Simulation summary

PET-OMat-S (machine-learned potential) predicts that Cr4NbGa3 (I4/mmm) has an E_form of 0.02 eV atom⁻¹.

r2SCAN+D3(BJ) gives trigonal TiV₃S₅Te₃ (P3m1, no. 156) an E_form of -0.88 eV atom⁻¹.

r2SCAN gives monoclinic Mg₂CdSe₃ (C2/m, no. 12) an E_form of -1.17 eV atom⁻¹.

r2SCAN gives B5AlN4Sb2 (R3) an E_form of -0.07 eV atom⁻¹.

r2SCAN gives rhombohedral Ba₃MnO₄ (R3̄c, no. 167) an E_form of -2.53 eV atom⁻¹.

PBEsol gives tetragonal Sc₃Au₅ (P4/mmm, no. 123) an E_form of -0.83 eV atom⁻¹.

mBEEF predicts that orthorhombic Ti₂Ag₃Al₃ (Pmmm, no. 47) (remark: doubtful: it includes the strain energy of another functional's geometry) has an E_form of -0.22 eV atom⁻¹.

LDA gives monoclinic Cr₅Te₈ (C2/m, no. 12) (remark: doubtful: it includes the strain energy of another functional's geometry) an E_form of -0.01 eV atom⁻¹.

BEEF-vdW gives tetragonal ZrPt₈ (I4/mmm, no. 139) an E_form of -0.50 eV atom⁻¹.

PBEsol predicts that tetragonal Al₃PtAu₂ (P4/mmm, no. 123) has an E_form of -0.52 eV atom⁻¹.

TPSS predicts that Ir2Si (Fm-3m) (remark: doubtful: it includes the strain energy of another functional's geometry) has an E_form of -0.43 eV atom⁻¹.

r2SCAN gives triclinic ordered CdAs₀.₇₅P₁.₂₅ (P1, no. 1) an E_form of -0.16 eV atom⁻¹.

TM predicts that orthorhombic MoCr₂C (Cmcm, no. 63) (remark: doubtful: it includes the strain energy of another functional's geometry) has an E_form of -0.10 eV atom⁻¹.

r2SCAN+D4 gives tetragonal Cu₂In₂O₂SSe (P4mm, no. 99) (remark: doubtful: it includes the strain energy of another functional's geometry) an E_form of -0.84 eV atom⁻¹.

RPA@r2SCAN predicts that trigonal WTiSi₃C₅ (P3m1, no. 156) has an E_form of 0.05 eV atom⁻¹.

r2SCAN predicts that monoclinic AuZnInSe₃ (Cm, no. 8) (ordering with P1 symmetry, 57% of pairs unlike) (remark: doubtful: it includes the strain energy of another functional's geometry) has an E_form of -0.53 eV atom⁻¹.

OFR2 gives TaTiSi (P-62m) an E_form of -0.62 eV atom⁻¹.

rSCAN gives orthorhombic Zn₅CdGeO₈ (Immm, no. 71) an E_form of -1.57 eV atom⁻¹.

HSE06 predicts that PbSi7C3Ge5 (R3m) (remark: doubtful: it includes the strain energy of another functional's geometry) has an E_form of 0.43 eV atom⁻¹.

HSE06 gives tetragonal Ni₈Li (I4/mmm, no. 139) an E_form of -0.04 eV atom⁻¹.

PBEsol predicts that tetragonal Sm₂Ir₃PdSi₄ (P4̄m2, no. 115) has an E_form of -0.95 eV atom⁻¹.

SOGGA11 gives orthorhombic Hf₂WNi₄Ge₄ (Immm, no. 71) (remark: doubtful: it includes the strain energy of another functional's geometry) an E_form of -0.41 eV atom⁻¹.

r2SCAN gives Fe4Ni3Pt2 (Imm2) an E_form of -0.18 eV atom⁻¹.

PET-OMat-S (machine-learned potential) gives PbMgSeTe (P4mm) an E_form of -0.65 eV atom⁻¹.